MgZr2Ta (space group Cmmm) was studied in PET-MAD-S 1.6 (machine-learned potential) (remark: without LO-TO splitting), where its ω$_{max}$(Γ) equals 220 1/cm. Within DFT (PBEsol), O$_{2}$Ti$_{3}$VZr$_{2}$ (space group Imm2) is found to have a DOS near E$_{F}$ (about ±0.4 eV) of 0.708 states/eV per atom, a Voigt–Reuss–Hill shear modulus of 81.05 GPa, an E$_{Hill}$ of 208.6 GPa, a largest normal-mode wavenumber at the simulation cell's Brillouin-zone center of 539.6 1/cm, a ZrTi$_{2}$O–ZrV$_{2}$O mixing energy (Cmmm endmembers as reference) of -0.004 meV/atom and a Poisson's ratio ν$_{H}$ in the Hill approximation of 0.287.